{"compound": "TiN(111), with a full layer of NH in the places of the next N", "system": "adsorbed product of the step N-H* + SiH3(NiPr2) → N-SiH3* + HNiPr2, coverage 1.08 per nm²", "method": "r²SCAN on r²SCAN+rVV10 geometries", "remark": "an idealized termination; the product may have lower forms", "work function with the adsorbate [eV]": 3.04}
{"compound": "pristine aluminum (111) substrate", "system": "reacted Cl2 (split into 2 × Cl (on Al)), at a coverage of 0.91/nm²", "method": "r²SCAN on r²SCAN+rVV10 geometries", "remark": "other products may be lower", "work function with the adsorbate [eV]": 5.00}